Computed values

crystal	space group	method	remark	ΔEf [eV atom⁻¹]
O6Pb2SnZr	R3m	SevenNet-l3i5 (machine-learned potential)	-	-1.92
FeCo2Mn2	I4/mmm	PBE	-	0.05
InLaSTe	R3m	MACE-MPA-0 (machine-learned potential)	-	-1.27
CaHfO6PbTi	P-421m	revPBE	doubtful: it includes the strain energy of another functional's geometry	-2.61
CuMgSe2	R3m	PET-OMat-S (machine-learned potential)	-	-0.60
In2GaAl2Sb5	R3m	PBEsol+D3	doubtful: it includes the strain energy of another functional's geometry	-0.08
Pb2ZrTiO6	R3m	SevenNet-0 (machine-learned potential)	-	-2.40
CHf3N3Zr	R3m	r2SCAN	doubtful: it includes the strain energy of another functional's geometry	-1.81
BiSb3Se6	Cm	MACE-MPA-0+D3(BJ) (machine-learned potential)	-	-0.34
TiVFe2	P4/mmm	rSCAN	doubtful: it includes the strain energy of another functional's geometry	-0.11
Nb2Ru9Ta	P4/mmm	PBE	-	-0.16
HfMo5N6	C2/m	PBEsol	-	-0.80